According to r2SCAN, Ba$_{3}$CaGe$_{2}$O$_{8}$ in P-3m1 has a B/G of 1.78, a compressional wave velocity of 5.23 km/s, a sound velocity v$_{T}$ (shear mode) of 2.96 km/s, an average speed of sound of 3.29 km/s, a θ$_{Debye}$ of 388 K and a lower limit of lattice thermal conductivity of 0.97 W/m-K.
At the r2SCAN level, Co3Cu in R-3m shows a ρλ figure of merit along the worst transport axis of 9.51 ×10⁻¹⁶ Ω m² and a degree of spin polarization of the current of 57 %.